First-principles data

crystal, symmetry, system, theory, remark, result
w-Al₀.₇₅Sc₀.₂₅N:Ga with Ga at 16.7% of cation sites, -, "(0001) film at -3% biaxial strain, one quasi-random Al28Sc12Ga8N48 cell", r²SCAN+rVV10, -, mean Bader charge of Al 2.50 e; mean Bader charge of Ga 1.65 e; mean Bader charge of Sc 1.87 e; mean Bader charge of N -2.20 e
As replacing Si at the (110) twin boundary in NiSi with the MnP structure, -, one solute atom per 0.68 nm², DFT-PBEsol, not checked against measurements; the fracture surfaces are metastable, Rice-Wang change in the work of separation per solute atom (negative if embrittling) (solute left where the cleavage finds it) -0.62 eV
"substrate-free HfO₂ film with a thickness of 8 cation layers, cut parallel to the (011) plane of the polar Pca21 crystal", -, "polar axis c, with 1 × (OH⁻ added on the positive face and H⁺ added on the negative face) per 37 Å² cell", HSE06 on r²SCAN+rVV10 geometries, this method missed its lab check; sensitive to the arrangement of H; the k-mesh can miss a band edge, "ionisation energy (from the bulk band edge, polarization's positive face) 8.33 eV; ionisation energy (from the bulk band edge, polarization's negative face) 6.84 eV"
"near-interfacial regular Si-O bond in model 2 of the amorphous SiO₂/InGaZnO₄ stack, both layers being amorphous", -, "2.1 Å into the amorphous SiO2 from interface 1, total charge 0, reaction: Si-O + H2O → Si-OH + H-O", HISS, one path at one site in one model; may include a change elsewhere in the stack; not checked against measurements, forward barrier 1.69 eV; reverse barrier 1.08 eV; reaction energy (final less initial state) 0.61 eV
B3 aluminum phosphide, -, titanium incorporated on the aluminum sublattice (Ti_Al), DD-RSH-CAM, this method missed its lab check on levels, emission width at 300 K (electron capture at charge +1) 0.30 eV
amorphous In-Zn oxide (In:Zn = 2:1), -, "Zn atom (bonded to 4 O; 3.78 Å from the defect) at interstitial H (charge +1; as a hydroxyl; nearest metals In at 2.6 Å, In at 2.6 Å, Zn at 2.7 Å, Zn at 2.8 Å and Zn at 3.0 Å)", DFT-r2SCAN, "not checked against measurements; a learned potential made the glass; includes a lasting rearrangement of the glass; without the cell's charged background, about 0.2 eV higher per unit of positive charge; with the core hole its sign may differ", initial-state Zn 1s binding-energy shift (relative to its element's mean in the defect-free film) -0.12 eV; initial-state Zn 1s binding-energy shift (relative to the same atom without the defect) -0.03 eV
neutral Kr atom interacting with a neutral La atom in vacuum, -, "lowest electronic state found, relative to the separate atoms", scalar-relativistic Hartree-Fock, not checked against measurements, interaction energy (1.4 Å apart) 67.58 eV; interaction energy (1.5 Å apart) 48.67 eV; interaction energy (1.6 Å apart) 35.41 eV; interaction energy (1.8 Å apart) 18.96 eV; interaction energy (2 Å apart) 10.26 eV; interaction energy (2.2 Å apart) 5.585 eV
O substituting for N at the 180° domain wall on (213̄0) in wurtzite AlN, -, "an IDB* with a kink every 2½ cells, whose step moves those kinks, at +2% biaxial strain across the polar axis, charge +1, one defect per 82 Å² of wall", HSE06 on r²SCAN+rVV10 geometries, "not checked against measurements; uncorrected for its images' field, which can attract the wall", binding energy to the wall (positive if they attract) 0.124 eV; size of its energy difference between the two domains 0.000 eV
monoclinic HfO₂(001) slab contacted on both sides by TiN(111), -, O atom (bonded to 3 Hf at 2.03 to 2.57 Å and 1 Ti at 2.16 Å; 2.4 Å into the monoclinic HfO2(001) from the electrode's outer plane) in a stack, r²SCAN ΔSCF, atoms' shifts narrowly missed their lab check; one small model of the interface; the oxide's binding energies are probably too high, "core-level O 1s binding energy (from the Fermi level, calibrated to one measured line) 530.81 eV"
the reaction CH2CCHCH* → CHCHCCH* + H* on Ru(10-15), -, -, RPBE//rev-vdW-DF2, -, activation barrier from the adsorbed reactant 0.60 eV
amorphous InGaZnO₄ with 6.9 OH groups/nm², -, "Cl atom (bonded to In of the surface; accepting an H bond from O) of reacted SiMe3Cl (split into C3H9Si (on O) and Cl (on In)), coverage 0.86 per nm²", r²SCAN on r²SCAN+rVV10 geometries, "one small patch, and a learned potential made the glass; the surface is metastable, as it has a lower form; other products may be lower", "Bader charge of Cl (ground state) -0.67 e; Bader charge of Cl (with the core hole, counting its charge) 0.06 e; adsorbate's gain of Bader electrons with the core hole (which overstates the charge transfer) 0.23"
the gas-phase dissociative electron attachment e⁻ + CrO2(NH2)2 → CrO2(NH2)⁻ + NH2, -, -, CCSD(T)//ωB97X-D3(BJ), not checked against measurements; some of this molecule's thresholds have a large triples correction; a structure keeps a stray imaginary mode, thermochemical threshold energy at 0 K 0.98 eV
amorphous oxide of In and Zn in the atomic ratio 1:3, -, "O atom (bonded to 1 In and 3 Zn; 2.61 Å from the defect) at interstitial H (charge -1; as H on metal; nearest metals Zn at 1.6 Å, Zn at 1.7 Å, Zn at 2.6 Å, Zn at 2.6 Å and Zn at 2.8 Å)", DFT-r2SCAN, "not checked against measurements; a learned potential made the glass; usually not the lowest form at this charge; includes a lasting rearrangement of the glass; without the cell's charged background, about 0.2 eV higher per unit of positive charge; with the core hole its sign may differ", initial-state O 1s binding-energy shift (relative to its element's mean in the defect-free film) -0.01 eV; initial-state O 1s binding-energy shift (relative to the same atom without the defect) 0.17 eV
Ga adatom on free-standing O-doped 1H-MoS₂ monolayer (one upper-face S replaced by O), -, where it lands from below, r²SCAN+rVV10, this method missed its lab check, height above the sheet's mid-plane -3.45 Å
gas-phase dissociative ionization e⁻ + ZnMeF → ZnF + CH3⁺ + 2 e⁻, -, -, CCSD(T)//ωB97X-D3(BJ), not checked against measurements, thermochemical threshold energy at 0 K 13.15 eV
CuAl2, I4/mcm, "interstitial B, most stable site, B next to 5 Al and 2 Cu, B taken from α-rhombohedral B", RPBE on rescaled r²SCAN geometries, not checked against measurements, solution energy (without zero-point energy) 0.99 eV
diamond cubic Si, Fd-3m, "Sb on Si's site next to interstitial F, charge 0, C3v symmetry", RPBE at r²SCAN's lattice, -, "bond length F-Si (at the defect, 64-site cell, one k-point) 1.794 Å"
"CO neutral loss (Ru(CO)₂(N₂)⁻ → Ru(CO)(N₂)⁻, gas phase)", -, -, ωB97M-V//ωB97X-D3(BJ), not checked against measurements, dissociation energy at 0 K 1.75 eV
wurtzite AlN, P63mc, "Cd on Al's site, net spin 2 μB at charge +1 and 1 μB at charge 0", DFT-HSE06, such energies were too low in their lab check, vertical emission energy if radiative (electron capture at charge +1) 4.72 eV; vertical photoionization energy (hole release from charge +1) 0.88 eV
an isolated pair of neutral P and Se atoms, -, "lowest electronic state found, relative to the separate atoms", scalar-relativistic PBE0, not checked against measurements, interaction energy (0.5 Å apart) 1030.9 eV; interaction energy (0.6 Å apart) 576.8 eV; interaction energy (0.7 Å apart) 335.0 eV; interaction energy (0.8 Å apart) 207.6 eV; interaction energy (0.9 Å apart) 135.0 eV; interaction energy (1 Å apart) 89.51 eV
Ti at the Σ7 (321)[-111] symmetric tilt grain boundary in fcc Rh, -, "substituting for Rh 2.4 Å from the boundary plane, one solute atom per 0.81 nm²", DFT-r2SCAN, this method missed its lab check, segregation energy from a substitutional site in bulk Rh (negative if bound) 0.13 eV
amorphous Si₂₈B₂₄N₅₄C₈H₁₀ cell representing SiBCN with 8 at.% H, -, "reaction B-N + HF → B-F + H-N of one molecule with one B-N bond, at one 1.51 Å bond picked as typical, with the attacked B bonded to 2 N and 1 C, and the leaving N to 1 B and 2 Si at angles of 124° and 140° to the bond", r²SCAN+rVV10, the glass is a bond-switching model; this glass's gap and easiest reactions may be those of defects, zero-point correction to the energy of the molecule beside the bond before it reacts (relative to the free gas and the empty glass) 0.08 eV
Si(001) 2×1 surface without co-adsorbates, -, "reaction SiH2* → SiH* + H* (decomposition of an adsorbed fragment; the group's H moves to a surface Si atom that is two bonds from its site) bridging the two atoms of one dimer (Si and Ge), 2.36 nm² cell", r²SCAN+rVV10, not checked against measurements; the path was followed in a higher electronic state, reaction energy 0.02 eV
gaseous CCl3I⁺, -, "doublet, in loosely held pieces, cation of: trichloroiodomethane", ωB97X-D3(BJ), -, shortest C-Cl distance 1.639 Å; C-I distance 3.645 Å